First-principles data

Cs3Ta(O2)4 [I-42m]; r2SCAN; density ρ 5.13 g/cm³; E_compound − E_competing phases 99 meV per atom; energy of cohesion 4.30 eV per atom
Al2CoMn [P4/mmm, no. 123]; r2SCAN; density ρ 5.63 g/cm³; E_compound − E_competing phases 20 meV per atom; energy of cohesion 4.19 eV per atom; N(E_F) 0.33 per eV per atom